Computed values

r2SCAN+rVV10 run on organosilicate glass (SiCOH) with CH3/Si = 1/3 (Si₃₀C₁₀O₅₅H₃₀ model), one CH4 molecule, at one supercell's bottleneck, with a closest H–H contact of 1.99 Å and its centre 1.69 Å from the nearest atom of the empty host (remark: the glass is a bond-switching model; a lower path may be missing) finished: length of the hop over the barrier = 2.7 Å, largest net move of an atom of the glass in the hop over the barrier = 2.0 Å, barrier of that single hop from its shallower side (at coarser settings) = 0.08 eV, barrier of that single hop from its deeper side (at coarser settings) = 0.46 eV
r2SCAN+rVV10 run on Si₂₂C₂₂O₃₃H₆₆ model of organosilicate glass (SiCOH) with a methyl-to-silicon ratio of 1, one HCl molecule, at the limiting aperture of a single model cell, centered 1.44 Å from the closest atom of the undeformed glass, with a nearest contact of 1.96 Å from diffusant H to network O (remark: the glass is a bond-switching model; a lower path may be missing; the top is approximate, as no saddle converged) finished: length of the hop over the barrier = 3.8 Å, largest net move of an atom of the glass in the hop over the barrier = 2.5 Å, barrier of that single hop from its shallower side (at coarser settings) = 0.13 eV, barrier of that single hop from its deeper side (at coarser settings) = 0.37 eV